Simulation summary

PbCdTe₂ (P3m1); rVV10; volume per atom 36 A^3/atom